First-principles data

With PET-OMAD-S (machine-learned potential), we obtain for HfVPt2 (space group Imma) a Hill shear modulus of 65.37 GPa, a Hill Young's modulus EH of 175.9 GPa, a highest phonon frequency at q = 0 for the cell used in the calculation of 248.4 cm-1, a polycrystalline Poisson's ratio ν (Hill average) of 0.346, a polycrystalline P-wave velocity of 4.157 km s⁻¹ and a S-wave velocity of the polycrystalline material of 2.018 km s⁻¹.

With PBEsol, we obtain for Y2CuZnAs2O2 (space group P-4m2) a formation energy from the elements of -1.83 eV atom⁻¹.

With vdW-DF-C09, we obtain for Br2 Se2 Zr1 (space group C2/m) a V/N of 25.9 Å³ per atom.

With r2SCAN+rVV10, we obtain for C2 Fe1 N2 S2 (space group C2/m) (+0.75% uniaxial strain along [100]) (remark: not the ground state; without LO-TO splitting) a highest optical phonon frequency at Γ of 2152 cm-1.